TiVB2 [Amm2, orthorhombic] by r2SCAN → E_f -0.89 eV atom⁻¹